Simulation summary

LDA predicts that Ag1 Pd3 [Cmmm] has a mean density of states in a window of roughly ±0.2 eV centred on E_F of 1.150 states/eV per atom and a ⟨v_F⟩ of 3.296 10⁵ m/s.